Simulation summary

crystal & space group & case & functional & remark & density of states N(E) averaged over approximately E$_{F}$ ± 0.2 eV [states/eV per atom] \\
\hline
CuZn3Te4 & P-43m & -1% biaxial strain in the (110) plane & HSE06 hybrid DFT & doubtful: the k-mesh, or the interpolation on it, may be too coarse & 0.381 \\